At the r2SCAN level, calcium yttrium titanium oxide (Ca2Y3TiO8) (space group Cm) shows a density of 4.694 g/cm³, a mean distance to the nearest neighbour of 2.173 Å, a lattice constant a of 10.69 Å, a lattice constant b of 3.237 Å, a lattice constant c of 10.69 Å and a β of the conventional cell of 90.88 °.
According to r2SCAN, Ga2Te5 (space group I4/m) has a mean electron mass of 0.21 electron masses.
At the rSCAN level, titanium niobium aluminum carbide (TiNbAlC) (space group P-6m2) shows a density of states within about 0.4 eV of the Fermi level of 0.349 states/eV per atom.
According to EAM (force field), intermetallic ZrAu2Al (space group Fm-3m) has a bulk modulus of 112 GPa.
At the r2SCAN level, intermetallic Co3FeNi2 (space group P3m1) shows a calculated band gap of 0.00 eV.
According to PBEsol, BaAgPO4 (space group I-4) has a hole mass (harmonic mean over directions) of 6.909 m_e and a median energy of the optical transitions of 9.927 eV.
According to HSE06, perovskite VScO3 (+0.5% strain applied along the [010] axis) has a longest distance from O to its first shell of neighbours of 2.392 Å.
At the PBEsol level, europium palladium silicide (EuPd2Si2) (space group P4/nmm) shows a density of 8.050 g/cm³, a mean distance to the nearest neighbour of 2.586 Å, a lattice constant a of 4.201 Å, a lattice constant c of 9.840 Å and a mean distance from the Eu site to its 18 nearest neighbours of 3.276 Å.